Simulation summary

DFT (PBEsol) run on hexagonal ZnRh2Y3Mg3 [P-62m] finished: elastic constant C33 = 100.5 GPa, elastic constant C44 = 42.18 GPa, ν_H = 0.329, longitudinal wave speed c_L in a polycrystal = 4.608 km s⁻¹, transverse elastic wave velocity in the polycrystal = 2.329 km s⁻¹, elastic Debye temperature θ_D = 283.8 K
DFT (PBEsol) run on NbRu3Co2Al4 [P4mm] finished: elastic constant C33 = 351.6 GPa, elastic constant C44 = 103.2 GPa, ν_H = 0.286, longitudinal wave speed c_L in a polycrystal = 6.609 km s⁻¹, transverse elastic wave velocity in the polycrystal = 3.617 km s⁻¹, elastic Debye temperature θ_D = 509.9 K
DFT-LDA run on Cs4BeAs2 [R-3m] finished: elastic constant C33 = 36.95 GPa, elastic constant C44 = 5.11 GPa, highest Γ-point phonon frequency of the simulation cell = 795.0 cm-1, ν_H = 0.318, longitudinal wave speed c_L in a polycrystal = 2.482 km s⁻¹, transverse elastic wave velocity in the polycrystal = 1.283 km s⁻¹
DFT (PBEsol) run on Ag5Cu3 [R3m] finished: elastic constant C33 = 205.2 GPa, elastic constant C44 = 35.03 GPa, ν_H = 0.371, longitudinal wave speed c_L in a polycrystal = 4.205 km s⁻¹, transverse elastic wave velocity in the polycrystal = 1.901 km s⁻¹, elastic Debye temperature θ_D = 259.8 K
DFT-LDA run on tetragonal AlGaHf [P4/nmm] finished: elastic constant C33 = 253.7 GPa, elastic constant C44 = 28.57 GPa, ν_H = 0.308, longitudinal wave speed c_L in a polycrystal = 4.674 km s⁻¹, transverse elastic wave velocity in the polycrystal = 2.460 km s⁻¹, elastic Debye temperature θ_D = 320.8 K
DFT (PBEsol) run on trigonal Sc3As2S [P-3m1] finished: elastic constant C33 = 158.9 GPa, elastic constant C44 = 81.27 GPa, ν_H = 0.229, longitudinal wave speed c_L in a polycrystal = 6.244 km s⁻¹, transverse elastic wave velocity in the polycrystal = 3.701 km s⁻¹, elastic Debye temperature θ_D = 458.2 K
DFT (PBEsol) run on trigonal NbHf3C2Si2 [P3m1] finished: elastic constant C33 = 319.1 GPa, elastic constant C44 = 154.4 GPa, ν_H = 0.270, longitudinal wave speed c_L in a polycrystal = 5.651 km s⁻¹, transverse elastic wave velocity in the polycrystal = 3.173 km s⁻¹, elastic Debye temperature θ_D = 428.9 K
hybrid DFT (HSE06) run on tetragonal RhIr2Nb [P4/mmm] finished: elastic constant C33 = 546.9 GPa, elastic constant C44 = 257.8 GPa, ν_H = 0.234
DFT (PBEsol) run on Zr6MnSn2 [P-62m] finished: elastic constant C33 = 135.6 GPa, elastic constant C44 = 59.86 GPa, ν_H = 0.334, longitudinal wave speed c_L in a polycrystal = 4.800 km s⁻¹, transverse elastic wave velocity in the polycrystal = 2.399 km s⁻¹, elastic Debye temperature θ_D = 291.5 K
DFT (PBEsol) run on Hf2AlC MAX phase [P63/mmc] finished: elastic constant C33 = 267.9 GPa, elastic constant C44 = 109.4 GPa, ν_H = 0.191, longitudinal wave speed c_L in a polycrystal = 5.383 km s⁻¹, transverse elastic wave velocity in the polycrystal = 3.326 km s⁻¹, elastic Debye temperature θ_D = 431.0 K
DFT (r2SCAN) run on CaIrCoSi2 [I-4m2] finished: elastic constant C33 = 204.2 GPa, elastic constant C44 = 90.17 GPa, ν_H = 0.222, longitudinal wave speed c_L in a polycrystal = 5.941 km s⁻¹, transverse elastic wave velocity in the polycrystal = 3.550 km s⁻¹, elastic Debye temperature θ_D = 466.1 K
GAM run on tetragonal AgNbHf [P4/nmm] finished: elastic constant C33 = 146.2 GPa, elastic constant C44 = 80.05 GPa, ν_H = 0.295, longitudinal wave speed c_L in a polycrystal = 4.246 km s⁻¹, transverse elastic wave velocity in the polycrystal = 2.288 km s⁻¹, elastic Debye temperature θ_D = 282.3 K